## Cu4TaMg (F-43m, no. 216), under biaxial strain of +1.5% in the (001) plane
DFT (r2SCAN) results
average DOS within approximately ±0.2 eV of the Fermi level: 0.637 states/eV per atom
total energy per atom referenced to zero strain: 3.797 meV atom⁻¹
mean in-plane stress (negative in compression): 3.064 GPa

## ilmenite-type ZnSiO3 (R-3, no. 148), +2% (10-10) biaxial strain, out-of-plane dimension fixed
PET-MAD-S 1.6 (machine-learned potential) results
total energy per atom referenced to zero strain: 10.39 meV atom⁻¹
mean in-plane stress (negative in compression): 8.714 GPa